DFT results

According to r2SCAN+rVV10 with HSE06 band edges, the orthorhombic MoO3 (100)/cubic K2O (111) heterojunction has a valence band offset ΔE_v (positive if lower in the substrate) of -2.34 eV and a conduction band offset ΔE_c (positive if lower in the substrate) of -2.35 eV.